First-principles data

DFT-r2SCAN predicts that sodium platinum boride (Na3Pt7B2) [R-3m] has an average volume per atom of 16.0 Å^3/atom.
r²SCAN+D4, with independent particles predicts that As8Te3 [R-3m] has a 248 nm k value of the film of 2.49 and an optical constant n of the film at a wavelength of 248 nm of 1.24.
DFT-r2SCAN predicts that palladium silicide (Pd4Si) [Cmmm] has an average volume per atom of 15.2 Å^3/atom.
DFT-r2SCAN predicts that the (101) face of orthorhombic Co2P has a surface energy of 1.85 J/m².
DFT-r2SCAN gives AuBe5-type ZrNi5 [F-43m] an incompressibility of 197 GPa.
DFT-r2SCAN gives magnesium zinc arsenide (Mg2ZnAs2) [P3m1] (remark: without LO-TO splitting) a highest phonon wavenumber at q = 0 (without LO–TO splitting) of 308 1/cm.
DFT-r2SCAN gives PbGe2O6 [P-31m] a lattice thermal conductivity along the most conductive direction at 300 K (BTE, r2SCAN) of 19.41 W m-1 K-1.
DFT-r2SCAN gives intermetallic Mg3Sn [P6_3/mmc] an E_form of -0.11 eV atom⁻¹.
r²SCAN+rVV10 predicts that the (310) face of indium selenide (In3Se4) [Fd-3m] has a surface energy of 0.34 J/m².
r²SCAN+U, with HSE06's ε∞ predicts that Na2FeAlSi4O12 [C2] has an ε(0) of 7.7.
r²SCAN+U gives VP2O6 [C2/c] a maximum magnetic moment on an individual atom of 2.24 μB, a magnetic polarization J of 0.00 T and an energy advantage of parallel spin alignment over the best alternative arrangement of -54.5 meV per magnetic atom.
DFT-r2SCAN predicts that the (101) surface of MgZnPtO4 [Imma] has a VBM depth below vacuum of 3.79 eV.
r²SCAN+rVV10 predicts that Tl2Re3S6 [C2/c] has a calculated min. direct gap of 1.53 eV.
isotropic Eliashberg theory in r²SCAN gives palladium sulfide (Pd3S4) [Fd-3m] an isotropic Eliashberg Tc (r2SCAN, SOC-corrected where applicable) of 0.0 K.
Boltzmann equation in PET-MAD, on a structure that the potential relaxed and DFT didn't, with Na's mass set to 6.9 gives NaPN2 [I-42d] (temperature: 300, mass of: Na, mass: 6.9) a mean phonon thermal conductivity at 300 K from ML-potential Boltzmann transport with mass substitution on one element of 22.83 W m-1 K-1, a largest principal value of the MLIP-BTE lattice thermal conductivity tensor at 300 K after mass substitution on one element of 25.37 W m-1 K-1, a lowest directional κL at 300 K from the phonon Boltzmann transport equation using a machine-learning interatomic potential, with one element's mass modified of 17.74 W m-1 K-1, a lattice thermal conductivity anisotropy ratio κ_max/κ_min at 300 K (BTE, machine-learned potential, one element's mass changed) of 1.43, a directionally averaged lattice thermal conductivity of the isotopically pure crystal at 300 K from the Boltzmann transport equation using a machine-learned interatomic potential, with a modified mass for one element of 22.84 W m-1 K-1 and a mean relative phonon linewidth at 300 K (BTE, machine-learning potential, one element's mass changed) of 1.05 %.
DFT-r2SCAN gives intermetallic Mg6Rh5Cu [Immm] an incompressibility of 119 GPa.
DFT-HSE06 gives lithium niobium oxide (LiNb2O5) [P1] a maximum magnetic moment on an individual atom of 0.41 μB, a magnetic polarization J of 0.00 T and an energy advantage of parallel spin alignment over the best alternative arrangement of -9 meV per magnetic atom.
DFT-r2SCAN predicts that GaGeO3 [P-31m] (remark: without LO-TO splitting) has a highest phonon wavenumber at q = 0 (without LO–TO splitting) of 788 1/cm.
DFT-r2SCAN gives Sn5SbTe4 [I4/mmm] a transport spin polarization (negative if minority spins dominate) of 0.00 %, a lowest intraband plasma frequency over all polarization directions of 2.29 eV, a maximum plasma frequency over all directions of 3.38 eV, a resistivity × mean free path (ρλ) of 37.5 10⁻¹⁶ Ω m², a (ρλ)_min (best transport axis) of 30.9 10⁻¹⁶ Ω m² and a highest ρλ among the transport axes of 65.0 10⁻¹⁶ Ω m².
MPB, on r²SCAN+rVV10 with the gap of HSE06 predicts that Sr2ZnS3 [Pnma] has a minimum wavelength for anomalous GVD in a waveguide of 692 nm.
DFT-PBEsol gives fcc Sn a magnetic moment of 0.00 μ_B/atom.
r²SCAN, intrinsic part, bands filled at 300 K predicts that La4GeTe3 [Cmmm] has a collinear spin Hall conductivity from r2SCAN with spins parallel to the spin current of 24 ħ/e S/cm and a spin-Hall conductivity (SHC) at the r²SCAN level of -46 ħ/e S/cm.
DFT-r2SCAN gives barium titanium niobium oxide (Ba8Ti3Nb4O24) [P3m1] an E_form of -3.27 eV atom⁻¹.
r²SCAN+rVV10 gives OsSbSe [P2_1/c] a magnetic moment of 0.00 μ_B/atom.